Calculated properties

## ScCuIn₂ (I4/mmm)
DFT-r2SCAN results
states at the Fermi level: 0.29 per eV per atom

## K₃NpZr₂S₆ (C2/m)
DFT-r2SCAN results
states at the Fermi level: 0.19 per eV per atom

## La₂Ni₄IrSb₃ (P4̄m2)
DFT-r2SCAN results
states at the Fermi level: 0.76 per eV per atom

## LaScAu4 (P4/mmm)
DFT-r2SCAN results
states at the Fermi level: 0.45 per eV per atom

## TiSnSe₂ (R3̄m)
DFT-r2SCAN results
states at the Fermi level: 0.47 per eV per atom

## La3Tl5 (Cmcm)
DFT-r2SCAN results
states at the Fermi level: 0.60 per eV per atom

## La₄RuBi₂ (I4/mmm)
r2SCAN+rVV10 results
states at the Fermi level: 0.71 per eV per atom

## ScTi₄Se₈ (C2)
DFT-r2SCAN results
states at the Fermi level: 0.076 per eV per atom

## MgCu2Al (P63/mmc)
DFT-r2SCAN results
states at the Fermi level: 0.25 per eV per atom

## ScAg₅Zn₂ (Amm2)
DFT-r2SCAN results
states at the Fermi level: 0.68 per eV per atom

## Sc₂RuAu (P4/mmm)
DFT-r2SCAN results
states at the Fermi level: 0.51 per eV per atom

## antiperovskite Mn₃NiN (Pm3̄m)
DFT-r2SCAN results
states at the Fermi level: 0.56 per eV per atom

## CeEuCo₄Si₄ (P4/mmm)
DFT-r2SCAN results
states at the Fermi level: 0.64 per eV per atom

## CaPd₄Bi₂ (P4₂/mnm)
DFT-r2SCAN results
states at the Fermi level: 0.39 per eV per atom

## Ti₃Rh₂ (P4/mmm)
DFT-r2SCAN results
states at the Fermi level: 0.92 per eV per atom

## Mo2N (I41/amd)
DFT-r2SCAN results
states at the Fermi level: 0.67 per eV per atom

## Ca₃CoIn₃Sn₂ (P6̄2m)
DFT-r2SCAN results
states at the Fermi level: 0.24 per eV per atom

## Zr₃RuAl₃Si₂ (P6̄2m)
DFT-r2SCAN results
states at the Fermi level: 0.52 per eV per atom

## Y₂GeSb (Cmcm)
r2SCAN+rVV10 results
states at the Fermi level: 0.33 per eV per atom

## CuTeSe₃ (P1̄)
r2SCAN+rVV10 results
states at the Fermi level: 0.36 per eV per atom

## PdCd2Ga (P63/mmc)
DFT-r2SCAN results
states at the Fermi level: 0.23 per eV per atom

## Nb₂Se (P4/nmm)
r2SCAN+rVV10 results
states at the Fermi level: 0.61 per eV per atom

## SrNi₃Zn₆ (R3m)
DFT-r2SCAN results
states at the Fermi level: 0.33 per eV per atom

## Y3IrPd2 (Cmmm)
DFT-r2SCAN results
states at the Fermi level: 0.51 per eV per atom

## Pd6SnTe2 (I4mm)
DFT-r2SCAN results
states at the Fermi level: 0.40 per eV per atom

## Ba₂PtGa₃ (Pmm2)
DFT-r2SCAN results
states at the Fermi level: 0.45 per eV per atom

## A15 Nb₃Os (Pm3̄n)
DFT-r2SCAN results
states at the Fermi level: 0.65 per eV per atom

## CoP₂ (Pnnm)
DFT-r2SCAN results
states at the Fermi level: 0.28 per eV per atom

## CaUSbO₂ (I4mm)
DFT-r2SCAN results
states at the Fermi level: 0.30 per eV per atom

## SrPd₂Ag (R3̄m)
DFT-r2SCAN results
states at the Fermi level: 0.30 per eV per atom

## Mg₂In₃Sn (Fmmm)
DFT-r2SCAN results
states at the Fermi level: 0.34 per eV per atom

## Sc₃GaAl₃ (Imm2)
DFT-r2SCAN results
states at the Fermi level: 0.50 per eV per atom